## hexagonal GeSb4Te7, (0001) biaxial strain, ε = +1.2%
rVV10 results
out-of-plane strain ε_⊥ for the (0001) orientation: -1.284 %

## ordered Ge0.625Si0.375 in Cm, under uniaxial strain of +1.5% in the [100] direction
Tersoff (force field) results
V/N: 21.8 Å³/atom

## ordered SnS0.5Se1.5 in C2/m
PBE+D3(BJ) results
remark: doubtful
average electron effective mass: 0.28 m_e

## W2NbTa2C5 in R-3m, at p = 10 GPa
PBEsol results
calculated band gap: 0.00 eV

## VFeBa2O6 in Pmm2, under uniaxial strain of -1.6% in the [100] direction
PBEsol results
magnetic moment: 0.38 μ_B/atom

## ordered Cd0.6Zn0.4S in R3m
PET-OMat-S (machine-learned potential) results
V/N: 23.7 Å³/atom

## ZrSe2, two-dimensional structure
PBE results
calculated band gap: 0.50 eV

## Pb3NiLa5 in P63/mcm
PBE results
formation energy per atom: -0.55 eV per atom

## GeBi2Ga2Te7 in P3m1, at p = 6 GPa
revTPSS results
remark: doubtful: the average over energy may be far from the value at the Fermi level itself, and can even change the other way
D(E) averaged from about 0.4 eV below to about 0.4 eV above E_F: 0.327 states/eV per atom

## ordered Mg0.25Zn0.75O in P3m1
PBE results
remark: doubtful: it includes the strain energy of another functional's geometry
formation energy per atom: -1.88 eV per atom

## ordered Mg0.5Zn0.5O in P3m1, (0001) biaxial strain, ε = -2%
PBE0@PBE results
calculated band gap: 4.07 eV
observed: Mg0.5Zn0.5O (alloy): band gap 4.5 eV (film, metastable solid solution)

## TaSrO3 in Pm-3m, at the lattice parameters of BaTaO3
PBE results
VRH Poisson's ratio: 0.293
aggregate compressional wave velocity V_P: 5.737 km/s
isotropic aggregate V_S: 3.107 km/s
elastic-constant Debye temperature T_D: 428.0 K

## CoIn2MnO6 in P21/c
r2SCAN results
calculated lowest unoccupied minus highest occupied band energy on the Brillouin-zone sampling grid (can exceed the band gap, 0 if smaller than 0.1 eV): 0.90 eV

## CoPd in R-3m, at 3 GPa
PBEsol results
lattice parameter a: 2.626 angstrom
lattice parameter c: 12.62 angstrom
mass density: 10.93 g cm⁻³
mean nearest-neighbour distance: 2.593 angstrom
minimum first-shell distance around Pd: 2.593 angstrom
largest Pd–ligand distance in the first coordination shell: 2.626 angstrom

## ordered Ga0.25Al0.75N in P3m1
PBEsol results
average electron effective mass: 0.27 m_e

## Fe3Au in Pm-3m
r2SCAN results
D(E) averaged from about 0.2 eV below to about 0.2 eV above E_F: 0.920 states/eV per atom
spin polarisation in the vicinity of the Fermi level: -73.56 %
Voigt–Reuss–Hill shear modulus: 1.86 GPa
VRH Young's modulus: 5.55 GPa
elastic stiffness constant C11: 160.2 GPa
elastic stiffness constant C12: 153.4 GPa

## HfNb2N3 in C2/m
WC results
calculated band gap: 0.00 eV

## Ca6As2Cl3Br3 in Pmmm, -3% biaxial strain in the (001) plane
PET-OMat-S+D3(BJ) (machine-learned potential) results
elastic strain energy: 18.13 meV/atom
direction-averaged in-plane stress σ_ip (positive for tension): -3.778 GPa

## ordered Ta0.5Nb0.5P in Pc, Pc ordered phase, 38% dissimilar pairs
PET-OMat-S (machine-learned potential) results
incompressibility: 197 GPa

## ordered GaP0.5Sb0.5 in R3m, (0001) biaxial strain, ε = -0.5%
PBE results
V/N: 25.1 Å³/atom

## SnNa4O4 in P-1, under uniaxial strain of -1% in the [001] direction
PBE results
lattice parameter a: 5.965 angstrom
b-axis lattice constant: 5.978 angstrom
lattice parameter c: 8.881 angstrom
mass density: 3.267 g cm⁻³
mean nearest-neighbour distance: 2.152 angstrom
minimum first-shell distance around O: 1.969 angstrom

## Fe2Pd in C2/m
PBEsol results
remark: not the ground state
mass density: 9.871 g cm⁻³
mean nearest-neighbour distance: 2.428 angstrom
lattice parameter a: 10.57 angstrom
b-axis lattice constant: 2.702 angstrom
lattice parameter c: 2.637 angstrom
angle β between the conventional lattice vectors a and c: 103.0 deg

## HfS2 in Pa-3
PBE+D3(BJ) results
Voigt–Reuss–Hill shear modulus: 40.56 GPa
VRH Young's modulus: 108.8 GPa
energy relative to the 1T phase: 242.6 meV/atom
VRH Poisson's ratio: 0.341
aggregate compressional wave velocity V_P: 5.031 km/s

## ordered Hf0.2Ti0.8N in Immm
GFN1-xTB (tight binding) results
V/N: 9.3 Å³/atom